DFT results

Q: What does r2SCAN+rVV10 give for a neutral B atom on Ga's site in clean GaAs(110) surface (lateral cell area of 1.35 nm²)?
A: The mean B–host bond length ⟨d⟩ at a site in the outermost atomic layer is 2.06 Å, the mean B–host bond distance with B in the 2nd atomic layer is 2.15 Å, the bond length averaged over all bonds from a third-atomic-layer B atom to the host lattice is 2.16 Å, the mean B–host nearest-neighbor distance in the fourth atomic layer is 2.17 Å and the mean distance from boron in the sixth atomic layer to its bonded host neighbours is 2.17 Å.